First-principles data

formula, space group, functional, result
KZr3Te6, R-3, r2SCAN+rVV10, magnetic moment per atom 0.0 μ_B/atom
InSiSe3, #12, DD-RSH-CAM with spin-orbit coupling, calculated DD-RSH-CAM minimum direct gap minus fundamental gap 0.22 eV